First-principles data

the gas-phase dissociation GeMe⁻ → Ge⁻ + CH3 was studied in ωB97M-V//ωB97X-D3(BJ) (remark: not checked against measurements), where its dissociation energy at 0 K equals 2.16 eV.